tetragonal BaRuIrGe2 [I-4m2, tetragonal]
functional: PBEsol
lowest optical phonon frequency at Γ (imaginary shown as negative): 100.6 cm⁻¹

W2CrSe4Te2 [P3m1], neutral Te-on-W antisite (site 2 of 2), 36-atom cell
functional: rVV10
remark: doubtful: the cell isn't fully relaxed
total spin moment per cell: 0.500 μ_B
largest on-site spin moment: 1.261 μ_B

In2Te, (100) surface slab, ~9 Å thick, outermost In replaced by Au
functional: SOGGA
mean density of states in a window of roughly ±0.2 eV centred on E_F: 0.553 states/eV per atom

rhombohedral Sc4Hf3ZrN8 [R-3m, rhombohedral]
functional: optB86b-vdW
mean density of states in a window of roughly ±0.4 eV centred on E_F: 0.232 states/eV per atom